Calculated properties

1. ScAl3Mo4O12 (R-3): r2SCAN+U formation enthalpy -2.69 eV/atom